DFT results

zinc silicon nitride [R3m], neutral interstitial Zn, 28 atoms per supercell, pure elements as reference by r2SCAN+D3(BJ) -> defect formation energy 5.18 eV
Pt2CuIn4 [R-3m], Ag substitutional on Pt, 1 out of 8 by HSE06 -> substitution energy 1.60 eV